DFT results

Compound; Space group; Case; Method; Remark; Result
near-interface O vacancy plus H at the 4H-SiC(0001)/Al₂O₃ interface; -; 0.8 Å into a-Al₂O₃ from interface 1, Al₂O₃/4H-SiC(0001) (Si face); DFT-HSE06; one site in one model; "net spin moment, q = 0 1 μB; H–Al bond length, the shortest bond of the H atom, in charge state 0 1.709 angstrom; intrinsic atomic orbital charge, H atom, q = 0 -0.19 e; largest atomic Hirshfeld spin population, on Si, charge state 0 0.33 μB"
ZB InP; -; Hᵢ, charge 0, spin 1/2, about C3v symmetry, nucleus: P with 1 H at 1.46 Å and 3 In at 2.57 Å, 3.02 Å from the atom with the most spin; r²SCAN on HSE06 geometries; "this charge is never the stable one; the isotropic part lacks core polarization"; "A_iso(³¹P) 291 MHz; axial hyperfine parameter b of phosphorus-31 (with A∥ = a + 2b) -16.1 MHz"
the sublimation Al2(NHtBu)2Cl4(s) → Al2(NHtBu)2Cl4(g); -; molecular crystal, space group P21/c, 2 formula units per primitive cell, hypothetical packing copied from the Ga analogue; rev-vdW-DF2; this method missed its lab check on differences between like compounds; zero-point energy contribution to the sublimation enthalpy -1.6 kJ mol⁻¹
alpha-Ga₂O₃; R3̄c; Auᵢ; DFT-r2SCAN; the guest may have taken a host atom's site; "QTAIM charge of the Au atom with the defect in the +5 charge state 1.73 e; QTAIM charge of the Au atom with the defect in the +4 charge state 1.49 e; QTAIM charge of the Au atom with the defect in the +2 charge state 0.92 e"
wurtzite ZnO alloyed with Cd at 8.33% of the cation sites; -; (0001) film, -3% biaxial strain, one Zn₄₄Cd₄O₄₈ SQS; DFT (LDA); the same calculation in HSE06 missed its lab check; computed Eg (counting any defect levels) 0.59 eV
cubic GaAs; -; Hᵢ–As_{Ga} pair, charge -1, C3v symmetry, local vibrational mode: the highest of 2, mainly a stretch of As-H; PBEsol at r²SCAN's lattice; -; harmonic wavenumber for a supercell of 64 lattice sites with single-k-point sampling 1699 1/cm
aqueous cleavage of the Ti-N bond of Ti(NH2)3-NHTi(NH2)3 (a cluster model of a nitrogen-rich nitride of Ti) by HF with H3O⁺; -; extra explicit H2O: 3, etchant: 1 mol/L, preassociated, pathway: metal binds incoming ligand first; ωB97M-V/C-PCM//B3LYP-D4; "this method missed its lab check; the metal has fewer neighbors than in many solids, so may react far more easily than its film; the metal may hold too few waters; ωB97M-V's barriers on metals are below measured ones; forms with a further bridge, which can be much lower, were left out"; "Δ‡G at 25 °C (greatest increase from the reactants or any preceding local minimum) 51.6 kJ mol⁻¹; log10 of the Eyring rate constant per bond (s⁻¹) at 25 °C and 1 M preassociated etchant 3.8"
bixbyite In₂O₃; -; As_{O}, overall spin moment 0 μB when the defect charge is +3, 1 μB when it is +2, metastable arrangement when it is +3; HISS; "it has rearranged away from the named sites; a lower electronic state was found; one charge is never the lowest (negative U); the host also self-traps holes; such values missed their lab check"; classical (Franck-Condon) emission energy for radiative hole capture at charge +2 0.10 eV